First-principles data

B4PAsSb2 (Pmm2) | MS1 | ΔEf: 0.12 eV/atom